Computed values

When the (110) surface plane of Cs₃ISb in C2/m is calculated with r²SCAN+rVV10, the γ_surf is 0.19 J m-2.
We ran r²SCAN+rVV10 on the (100) surface plane of BaTl₈ in I4/mmm and found that its γ_surf is 0.53 J m-2.
When the (11-1) surface of Ba15MgZr12Ti4O48 in Cm is calculated with r²SCAN, the γ_surf is 1.10 J m-2.
We ran r²SCAN on the (100) surface plane of Ag₁₈CoN₆O₁₈Se₅ in P3 and found that its γ_surf is 0.45 J m-2.
We ran r²SCAN on the (001) surface of Mg5Ti13O30 in Pm and found that its γ_surf is 0.93 J m-2.
When the (01-1) surface of Ag8Hg3Sn4ReSe16 in P1 is calculated with r²SCAN+rVV10 (remark: perhaps lowered by a distortion), the γ_surf is 0.32 J m-2.
We ran r²SCAN on the (001) surface plane of O₃Rb₂Zn₂ in C2/m and found that its γ_surf is 0.25 J m-2.
When the (100) surface plane of AlNb₆Sb in Pm3̄ is calculated with r²SCAN, the γ_surf is 2.08 J m-2.
When the (121) surface plane of LaP₂Rh₅ in Immm is calculated with r²SCAN, the γ_surf is 1.60 J m-2.
We ran r²SCAN on the (101) surface plane of Cu₁₆Ge₈HgS₃₂Zn₇ in P4̄2m and found that its γ_surf is 0.55 J m-2.
We ran r²SCAN on the (001) surface plane of AuBaGeZn₂ in I4mm and found that its γ_surf is 0.85 J m-2.
When the (310) surface plane of antiperovskite InNNi₃ (no spin) is calculated with r²SCAN, the γ_surf is 1.41 J m-2.
When the (011) surface plane of Ba₃O₇Sr₄ in Immm is calculated with r²SCAN+rVV10, the γ_surf is 0.76 J m-2.
When the (0001) surface plane of BaNi₃Si₂ in P6₃/mmc (no spin) is calculated with GGA-PBEsol, the γ_surf is 0.96 J m-2.
When the (101̄1) surface plane of LiPr₂Zn₁₆ in R3m is calculated with r²SCAN, the γ_surf is 1.19 J m-2.
When the (112) surface plane of HfPd₅Si in P4/mmm is calculated with r²SCAN, the γ_surf is 1.67 J m-2.